First-principles data

When tetragonal potassium ruthenium phosphide (KRuP) (P4/nmm, #129) is calculated with r2SCAN+rVV10, the maximum ρλ over the transport axes is 51.4 ×10⁻¹⁶ Ω m².
When monoclinic rubidium lanthanum yttrium telluride (Rb3LaY2Te6) (C2/m, #12) is calculated with r2SCAN+rVV10, the incompressibility is 30 GPa.
When rhombohedral lithium platinum oxide (Li8PtO6) (R-3, #148) is calculated with DFT-r2SCAN, the principal component of the electric field gradient at the oxygen site is 12.1 ×10²¹ V/m², the EFG asymmetry parameter η at the O site is 0.09, the magnitude of e²qQ/h at the O site is 7.47 MHz and the highest-frequency O NQR line is 2.24 MHz.
We ran r2SCAN+rVV10 on Rb3TeSe (P-6) and found that its ΔHf is -1.18 eV/atom.